Relaxed structures from a DFT study of the gas-phase silylation Cu(hfac)(cod) + SiH4 → Cu(SiH3)(cod) + Hhfac; Hhfac: hexafluoroacetylacetone (enol), cod: 1,5-cyclooctadiene, hfac: hexafluoroacetylacetonate

They can include metastable forms and fragments. Learned potentials proposed many of the starting structures.

A free molecule (8 C, 1 Cu, 15 H and 1 Si atoms, singlet), relaxed in ωB97X-D3(BJ):
25
pbc="F F F"
Cu 1.065 0.849 0.268
C 0.504 -1.421 0.807
H 1.439 -1.58 1.36
C -0.468 -0.733 1.446
H -0.23 -0.366 2.452
C -1.868 -0.452 0.948
H -2.536 -0.374 1.819
H -2.24 -1.301 0.361
C -1.987 0.86 0.145
H -2.999 0.927 -0.295
H -1.914 1.711 0.843
C -0.957 1.081 -0.938
H -0.755 2.132 -1.179
C -0.29 0.154 -1.664
H 0.419 0.532 -2.411
C -0.456 -1.349 -1.603
H -1.507 -1.607 -1.417
H -0.218 -1.763 -2.595
C 0.465 -2.036 -0.573
H 0.187 -3.102 -0.491
H 1.497 -2.03 -0.962
Si 2.841 2.181 0.809
H 2.481 3.599 1.158
H 3.659 1.738 1.99
H 3.869 2.348 -0.275

The products' complex (13 C, 1 Cu, 6 F, 17 H, 2 O and 1 Si atoms, singlet), relaxed in ωB97X-D3(BJ):
40
pbc="F F F"
Cu -0.01 0.456 -0.344
C -0.7 -0.061 -2.658
H -0.472 0.933 -3.058
C -1.772 -0.168 -1.837
H -2.338 0.749 -1.636
C -2.323 -1.418 -1.191
H -2.861 -1.102 -0.284
H -3.085 -1.865 -1.855
C -1.293 -2.503 -0.809
H -1.023 -3.105 -1.687
H -1.782 -3.199 -0.11
C -0.031 -1.984 -0.151
H -0.002 -2.004 0.945
C 1.106 -1.612 -0.789
H 1.979 -1.387 -0.165
C 1.35 -1.58 -2.28
H 1.741 -2.563 -2.597
H 2.16 -0.86 -2.464
C 0.141 -1.212 -3.168
H -0.503 -2.088 -3.323
H 0.527 -0.943 -4.163
O -0.402 -0.646 3.149
C 0.442 0.395 3.197
C 0.438 1.457 2.368
H 1.173 2.25 2.489
C -0.544 1.542 1.273
O -1.418 0.598 1.1
C -1.02 2.954 0.884
F -1.667 2.961 -0.292
F -0.009 3.834 0.817
F -1.882 3.397 1.822
C 1.459 0.239 4.315
F 0.853 0.103 5.506
F 2.212 -0.86 4.115
F 2.285 1.293 4.39
Si 1.731 1.866 -0.843
H 2.754 1.113 -1.637
H 2.497 2.465 0.288
H 1.315 3.001 -1.723
H -1.024 -0.448 2.406
